{"compound": "monoclinic Sn₂ZnO₃", "space_group": "C2/m", "method": "LAK", "energy of formation [eV per atom]": -1.46}
{"compound": "Al5AsSb4", "space_group": "P4/mmm", "method": "PET-OMAD-S (machine-learned potential)", "energy of formation [eV per atom]": 0.15}
{"compound": "rhombohedral CuSbOSe", "space_group": "R3m", "method": "SevenNet-0 (machine-learned potential)", "energy of formation [eV per atom]": -0.45}
{"compound": "Pt2HfSi", "space_group": "P21/m", "method": "PET-OMat-S (machine-learned potential)", "remark": "doubtful: it relaxed to a cell whose proportions differ from the given one's by over 8%", "energy of formation [eV per atom]": -0.84}
{"compound": "BaSrZr2O6", "space_group": "Amm2", "method": "MACE-MPA-0 (machine-learned potential)", "energy of formation [eV per atom]": -3.37}
{"compound": "monoclinic SnGe₄SeTe₄", "space_group": "Cm", "method": "PET-OMAD-S (machine-learned potential)", "energy of formation [eV per atom]": -0.16}
{"compound": "monoclinic HfTa₃C₄", "space_group": "C2/m", "method": "PET-OMat-S (machine-learned potential)", "energy of formation [eV per atom]": -0.76}
{"compound": "SbO2", "space_group": "Fm-3m", "method": "PBE+D3", "remark": "doubtful: it includes the strain energy of another functional's geometry", "energy of formation [eV per atom]": -0.96, "measured": "Sb2O4 (orthorhombic, Pna21): formation enthalpy = -214 kcal/mol (298 K)"}
{"compound": "InScO3", "space_group": "Cm", "method": "DFT (PBEsol)", "energy of formation [eV per atom]": -2.57}
{"compound": "orthorhombic Cr₃Fe₉O₁₆", "space_group": "Pmm2", "method": "PBE+U", "energy of formation [eV per atom]": -1.69}
{"compound": "Sn4C3Ge", "space_group": "P-43m", "method": "DFT-LDA", "energy of formation [eV per atom]": 0.82}
{"compound": "tetragonal Sn₂GeSi", "space_group": "P-4m2", "method": "PW91", "energy of formation [eV per atom]": 0.10}
{"compound": "monoclinic ScLaO₃", "space_group": "C2/c", "method": "DFT (PBEsol)", "energy of formation [eV per atom]": -3.63}
{"compound": "monoclinic CoNi₃B₂", "space_group": "C2", "method": "DFT (PBE)", "energy of formation [eV per atom]": -0.26}
{"compound": "CdFeOS", "space_group": "R3m", "method": "DFT-LDA", "remark": "doubtful: it includes the strain energy of another functional's geometry", "energy of formation [eV per atom]": -0.62}
{"compound": "tetragonal La₂CrGa₁₀", "space_group": "I4/mmm", "method": "DFT (PBE)", "energy of formation [eV per atom]": -0.36}